According to r²SCAN, the (201) surface of La2Pd2O5 (space group P42/m) has a surface energy of 1.20 J/m2. At the r²SCAN level, the (0001) surface of Hf2AsTe2 (space group R-3m) shows a surface energy of 0.05 J/m2. At the r2SCAN+rVV10 level, the (20-1) face of monoclinic bismuth iron oxide (BiFeO) (space group P2/c, monoclinic) (remark: perhaps lowered by a distortion) shows a surface energy of 0.54 J/m2. At the r²SCAN level, the (110) surface of RbGeB3O7 (space group Pna21) shows a surface energy of 0.52 J/m2. At the r²SCAN level, the (100) face of monoclinic rhodium zinc silicide (Rh4ZnSi2) (space group C2/m, monoclinic) shows a surface energy of 1.63 J/m2. According to r²SCAN, tetragonal Be2 Ge1 O7 Y2(201) surface (space group P-421m, tetragonal) has a surface energy of 1.33 J/m2. At the r2SCAN+D4 level, the (01-15) surface of Sb8Te3 (space group R-3m) shows a surface energy of 0.44 J/m2. According to r2SCAN+rVV10, the (011) face of orthorhombic lead sulfide (PbS) (space group Pnma, orthorhombic) has a surface energy of 0.28 J/m2. At the r²SCAN level, the (110) face of monoclinic calcium manganese oxide (Ca2Mn3O8) (space group C2/m, monoclinic) shows a surface energy of 1.16 J/m2. At the r²SCAN level, the (105) face of orthorhombic scandium zirconium nitride (Sc2ZrN3) (space group Immm, orthorhombic) shows a surface energy of 1.82 J/m2. At the r²SCAN level, the (107) face of tetragonal Hf2Ag intermetallic (space group I4/mmm, tetragonal) shows a surface energy of 1.81 J/m2. According to r²SCAN, monoclinic Gd3 O3 Sb1(100) surface (space group C2/m, monoclinic) has a surface energy of 0.75 J/m2. According to r²SCAN, the (211) face of orthorhombic barium copper arsenide (Ba3Cu4As4) (space group Immm, orthorhombic) has a surface energy of 0.51 J/m2. According to r²SCAN, the (0001) surface of rhombohedral BiFeO3 (space group R3c) (remark: may be polar) has a surface energy of 1.02 J/m2. According to r²SCAN, the (301) face of tetragonal Fe5Co4 intermetallic (space group I4/mmm, tetragonal) has a surface energy of 2.64 J/m2. At the r2SCAN+rVV10 level, CrVO4-type TlPO4(112) surface shows a surface energy of 0.87 J/m2.